First-principles data

| Crystal | Space group | Case | Theory | Work function [eV] |
|---|---|---|---|---|
| Nb3Ir4Zn(110) slab | P4/mmm | 8.1 Å film | DFT-HSE06 | 4.59 |
| Sc2Ru3Al | Cmmm | (010) surface, 13.1 Å film | DFT-PBEsol | 4.20 |
| MnAsSe4 | C2/m | isolated sheet, 1 layer | rVV10+SOC | 5.54 |
| Hf2Si | - | slab cut parallel to the (10-10) plane, about 12 Å thick, with Ti for the outermost Hf | DFT-PBEsol | 3.89 |